DFT results

| crystal | symmetry | system | theory | remark | result | experiment |
|---|---|---|---|---|---|---|
| zinc blende ZnS | - | +2.4% shear deformation between [001] and [110] | HSE06@PBE | - | theoretical min. direct gap 3.326 eV | unstrained ZnS (sphalerite, F-43m): band gap = 3.67 eV |
| zinc blende gallium bismuthide | - | - | RPBE+D3 | - | Poisson's ratio (Hill) 0.277; polycrystalline longitudinal elastic wave velocity vl 3.055 km/s; shear sound speed (polycrystalline) 1.697 km/s; θD from the mean sound velocity 175.3 K | - |
| SiWO₅ | Pm | - | r²SCAN | - | CBM effective mass 2.42 mₑ | - |
| SnGeBi₄Se₈ | C2/m | - | LDA | - | modulus of rigidity (Hill average) 30.70 GPa; Hill-averaged Young's modulus 75.91 GPa; Poisson's ratio (Hill) 0.236 | - |
| Sn₂BiTaO₆ | Pmm2 | - | LDA | - | theoretical min. direct gap 1.623 eV | - |
| CoPd₂Fe | Cm | - | PBE | - | mass density 9.984 g/cm³; mean NN distance 2.513 Å; unit cell dimension a 9.135 Å; unit-cell parameter b 2.764 Å; lattice constant c 4.534 Å; β (conventional cell) 107.8 degrees | - |
| SnSi₄C₅ | P3m1 | -3% [11̄00] uniaxial strain, lateral dimensions fixed | HSE06 | - | theoretical min. direct gap 3.061 eV | - |
| BaTaO3 | Pm-3m | - | PBEsol | - | bulk modulus B0 196 GPa | - |
| Al₈C₄S₃O | R3m | +1.5% equibiaxial strain in (0001), other strain components zero | GLLB-SC | - | theoretical min. direct gap 1.587 eV | - |
| MnCoAlSi | F-43m | - | vdW-DF-C09 | - | bulk modulus B0 216 GPa | - |
| rock salt yttrium nitride | - | - | PBE | - | modulus of rigidity (Hill average) 120.9 GPa; Hill-averaged Young's modulus 289.5 GPa; c11 314.5 GPa; c12 81.62 GPa; c44 124.0 GPa | - |
| ZrSn2S6 | - | sheet, +0.5% biaxial strain in its plane | PBE | - | conduction band minimum below the vacuum level 5.76 eV | - |
| MgCd₂HgSe₄ | Cm | - | TPSS | - | theoretical band gap 0.77 eV | - |
| ScGe2SbS5 | P3m1 | - | LDA | - | formation energy from the elements -0.95 eV atom⁻¹ | - |
| Hf2ZrO6 | P-3m1 | - | optB88-vdW | doubtful: it includes the strain energy of another functional's geometry | formation energy from the elements -3.80 eV atom⁻¹ | - |
| Hf₄MoN₅ | R3̄m | - | MACE-MPA-0 (machine-learned potential) | - | lowest zone-centre optic mode frequency (negative when imaginary) 70.67 cm^-1 | - |